Calculated properties

Sc2Hf3N4 (P-3m1), (10-13) surface
functional: RPBE
remark: on (10−13), next to Hf, at a higher saddle than the lowest, with the bond at 1.85 Å
DFT-RPBE transition state energy for dissociative chemisorption of CO: -1.951 eV